Calculated properties

At the HISS level, an As dangling bond (backed by two Ga and one Al) with added H near the interface of Al2O3 on As-terminated GaAs(001) (1.0 Å into the GaAs from interface 2, the lower As-terminated (001) face of GaAs against Al2O3) (remark: one site in one model; one charge is only metastable; a lower structure may be missing; a nearby site is lower; a lower state of another sort isn't counted; the same calculation in HSE06 missed its lab check) shows a transition level above valence band of GaAs (+1/0) of -0.24 eV. According to r2SCAN, arsenic vacancy (V_As) in the vicinity of the HfO2/GaAs(110) interface (7.1 Å into the GaAs from interface 1, the upper (110) face of GaAs against HfO2, at a site bonded to 4 Ga) (remark: one site in one model; one charge is only metastable; the same calculation in HSE06 missed its lab check) has a transition level above valence band of GaAs (+3/+2) of -0.17 eV, a transition level above valence band of GaAs (+3/+1) of -0.34 eV and a transition level above valence band of GaAs (+2/+1) of -0.50 eV.